r2SCAN+rVV10 predicts that the (100) surface of IrV5 (space group #65) (4.3 Å thick) has a density of states within about 0.2 eV of the Fermi level of 1.316 states/eV per atom.